Calculated properties

compound, space group, case, functional, result
tetragonal Cd1 Cs1 Tl3, P4/mmm, -, r²SCAN, volume 35.6 Å³ per atom
K2Ag, P6/mmm, -, r²SCAN, density 2.72 g/cm³; energy above competing phases 222 meV/atom; cohesive energy 1.30 eV/atom; states at Fermi level 0.39 per eV per atom
orthorhombic Bi1 La1 Lu2 O6, Pmn2_1, -, GGA-PBE, density 8.83 g/cm³; energy above competing phases 38 meV/atom; cohesive energy 6.27 eV/atom
monoclinic O4 Sc1 U1, C2/c, -, HSE, calculated band gap 2.57 eV
chalcopyrite BeSiN2, -, -, r²SCAN, shear modulus 188 GPa; Young's modulus 447 GPa
monoclinic Ca1 In2 Mg1 Rh2, P2_1/m, spin-paired calculation, r²SCAN, density 6.87 g/cm³; cohesive energy 3.75 eV/atom; states at Fermi level 0.50 per eV per atom
triclinic (C6H2O2Cl2)(Br2), P-1, -, r²SCAN, volume 18.6 Å³ per atom
monoclinic Bi1 Li2 Na1 O4, P2/c, -, r²SCAN, formation energy -1.53 eV per atom
Li2HgCr2O8, C2/m, -, r²SCAN, formation energy -1.73 eV per atom
ThRh2Sn, I4/mmm, no spin, r²SCAN, volume 19.9 Å³ per atom
tetragonal Ag1 F4 Tl1, I4_1/amd, -, r²SCAN, magnetic moment 0.00 μB per atom
monoclinic Br4 Na2 Pd1, P2_1/c, -, HSE, calculated least direct gap 2.32 eV